CrVO2F4 in P3_1, trigonal was studied in DFT-r2SCAN, where its maximum local spin moment equals 2.210 μB. Within PBE+U, a two-dimensional structure of Cr4S3OBr4 is found to have a maximum local spin moment of 3.216 μB. Within DFT-r2SCAN, Rb3VSi2O7 in Cmcm, orthorhombic is found to have a maximum local spin moment of 1.920 μB. Within DFT-r2SCAN, thallium iron vanadium fluoride (TlFeVF6) in Imma, orthorhombic is found to have a maximum local spin moment of 3.760 μB.